First-principles data

Q: What does OrbMol (a learned potential, on PBE0 structures) give for F2(H3C)Si-OCH3?
A: The Si–O bond strength is 5.365 eV and the net energy change for the reaction with atomic F is -1.515 eV.

Task: estimate the CCSD(T) (PySCF, basis: jun-cc-pV(T+d)Z) result for H2(H3C)Si–OSiF3.
Answer: Si–O bond strength 5.978 eV and net energy change for the reaction with atomic F -0.488 eV

Task: estimate the OrbMol (a learned potential, on PBE0 structures) result for H2(HO)Si–OSiF3.
Answer: Si–O bond strength 6.210 eV and net energy change for the reaction with atomic F -0.387 eV

Q: What does OrbMol (a learned potential, on PBE0 structures) give for H2FSi–OH?
A: The Si–O bond strength is 5.659 eV and the net energy change for the reaction with atomic F is -0.947 eV.